gaseous RuOI2, name: diiodooxoruthenium
functional: G0W0@ωB97X-D3(BJ)//ωB97X-D3(BJ)
remark: not checked against measurements; a ground state's spin is unsure
IE of occupied level 1, numbered from the top with degenerate levels merged: 8.9 eV
IE of occupied level 2, numbered from the top with degenerate levels merged: 9.5 eV
IE of occupied level 3, numbered from the top with degenerate levels merged: 9.9 eV
IE of occupied level 4, numbered from the top with degenerate levels merged: 10.5 eV
IE of occupied level 5, numbered from the top with degenerate levels merged: 10.9 eV
IE of occupied level 6, numbered from the top with degenerate levels merged: 11.4 eV

gaseous HfCpMe, name: (cyclopentadienyl)(methyl)hafnium
functional: G0W0@ωB97X-D3(BJ)//ωB97X-D3(BJ)
remark: not checked against measurements; spin-contaminated
IE of occupied level 1, numbered from the top with degenerate levels merged: 6.2 eV
IE of occupied level 2, numbered from the top with degenerate levels merged: 9.3 eV
IE of occupied level 3, numbered from the top with degenerate levels merged: 13.0 eV
IE of occupied level 4, numbered from the top with degenerate levels merged: 13.4 eV
IE of occupied level 5, numbered from the top with degenerate levels merged: 13.7 eV
IE of occupied level 6, numbered from the top with degenerate levels merged: 14.0 eV